First-principles data

Formula & Symmetry & Case & Theory & ³³S NQCC [MHz] & Spin density integrated over the atom's Voronoi cell [electrons] \\
\hline
diamond cubic Si & #227 & sulfur substitutional (SSi), charge +1, spin 1/2, about C3v symmetry, nucleus: S with 4 Si at 2.42 to 2.46 Å, part of the defect, 2.45 Å from the atom with the most spin & DD-PBE0 on HSE06 geometries & -0.44 & 0.046 \\